PBEsol gives NiSi (nickel monosilicide) [Pmmn, #59] a heat of formation of -0.55 eV atom⁻¹. When NiSi (Pnma) is measured, the formation enthalpy is -20.6 kcal/mol (298 K).
PBEsol gives TiHf$_2$Si$_6$ [C222, #21] a heat of formation of -0.60 eV atom⁻¹.